First-principles data

Q: What does r²SCAN give for Au$_{6}$Cu$_{5}$In in P2/m, monoclinic?
A: The E$_{f}$ is -0.07 eV per atom.

Task: estimate the r²SCAN result for Ge$_{3}$O$_{8}$Si in Cc, monoclinic.
Answer: E$_{f}$ -2.07 eV per atom

Task: estimate the SevenNet-0 (machine-learned potential) result for GaInLiNaS$_{4}$ in I$\bar{4}$, tetragonal.
Answer: E$_{f}$ -0.93 eV per atom

Q: What does PET-OMAD-S (machine-learned potential) give for AsGa$_{4}$In$_{4}$P$_{7}$ in Cm, monoclinic?
A: The E$_{f}$ is -0.27 eV per atom.

Task: estimate the PBEsol+D3(BJ) result for InGa3P2Sb2 in C2 (remark: doubtful: it includes the strain energy of another functional's geometry).
Answer: E$_{f}$ -0.15 eV per atom

Task: estimate the r²SCAN result for SSiSr$_{3}$ in Imma, orthorhombic.
Answer: E$_{f}$ -1.13 eV per atom

Q: What does WC give for Hg$_{3}$Te$_{7}$Zn$_{4}$ in Cm, monoclinic (remark: doubtful: it includes the strain energy of another functional's geometry)?
A: The E$_{f}$ is -0.28 eV per atom.

Task: estimate the PET-OMat-S (machine-learned potential) result for CdGa$_{2}$In$_{2}$Se$_{4}$Te$_{4}$Zn in C2, monoclinic.
Answer: E$_{f}$ -0.49 eV per atom

Q: What does PET-OMAD-S (machine-learned potential) give for Ca$_{6}$HfS$_{8}$ in Fm$\bar{3}$m, cubic?
A: The E$_{f}$ is -2.11 eV per atom.

Q: What does GGA-PBEsol give for MAX-phase AlNTi$_{2}$?
A: The E$_{f}$ is -1.29 eV per atom.

Task: estimate the PBEsol+D3(BJ) result for CdK$_{2}$P$_{2}$Rb$_{2}$ in R3m, rhombohedral.
Answer: E$_{f}$ -0.32 eV per atom

Task: estimate the rVV10 result for GeNiZr half-Heusler (remark: doubtful: it includes the strain energy of another functional's geometry).
Answer: E$_{f}$ -0.70 eV per atom

Q: What does TM give for Ge$_{2}$Mg$_{3}$ in P4$_{3}$2$_{1}$2, tetragonal (remark: doubtful: it includes the strain energy of another functional's geometry)?
A: The E$_{f}$ is -0.16 eV per atom.

Task: estimate the r²SCAN result for Ag$_{6}$Ba$_{3}$Ga$_{8}$Pd$_{2}$Sr in Fmm2, orthorhombic.
Answer: E$_{f}$ -0.40 eV per atom

Q: What does r²SCAN+rVV10 give for a two-dimensional crystal of As$_{3}$Se$_{4}$ in R$\bar{3}$m, rhombohedral (1L)?
A: The E$_{f}$ is 0.04 eV per atom.

Task: estimate the DFT-LDA result for CGe$_{4}$Sn in Cm, monoclinic (remark: doubtful: it includes the strain energy of another functional's geometry).
Answer: E$_{f}$ 0.40 eV per atom

Task: estimate the r²SCAN result for CeRu4Sn6 in I-42m.
Answer: E$_{f}$ -0.36 eV per atom

Q: What does r²SCAN give for Zr8NbMoGa6 in I-42m?
A: The E$_{f}$ is -0.56 eV per atom.

Q: What does r²SCAN give for Al$_{3}$CoLa$_{3}$Sn$_{2}$ in P$\bar{6}$2m, hexagonal?
A: The E$_{f}$ is -0.59 eV per atom.

Q: What does PET-OMAD-S (machine-learned potential) give for Se$_{4}$SnZn$_{3}$ in I$\bar{4}$2m, tetragonal?
A: The E$_{f}$ is -0.48 eV per atom.

Task: estimate the SevenNet-0+D3(BJ) (machine-learned potential) result for Bi$_{2}$CaS$_{4}$ in R$\bar{3}$m, rhombohedral.
Answer: E$_{f}$ -0.99 eV per atom

Q: What does PET-OMat-S (machine-learned potential) give for SnGe2SiSe8 in P2?
A: The E$_{f}$ is -0.32 eV per atom.

Q: What does DFT-LDA give for Nb5MoN6 in P-31m (remark: doubtful: it includes the strain energy of another functional's geometry)?
A: The E$_{f}$ is -1.55 eV per atom.

Task: estimate the r²SCAN result for CdTe$_{3}$Zn$_{2}$ in Cmc2$_{1}$, orthorhombic.
Answer: E$_{f}$ -0.56 eV per atom